DFT results

orthorhombic HfO2(100) slab supported on non-crystalline SiO2, Hf atom (bonded to 6 O at 2.00 to 2.21 Å; 1.2 Å into the orthorhombic HfO2 from the interface) in a stack
functional: HSE06
remark: one small model of the interface
ground-state IAO charge of Hf: 1.57 e

amorphous HfO2 on amorphous Al2O3, Hf atom (bonded to 7 O at 2.02 to 2.60 Å; 4.9 Å into the amorphous HfO2 from the interface) in a stack
functional: HSE06
remark: one small model of the interface
ground-state IAO charge of Hf: 1.54 e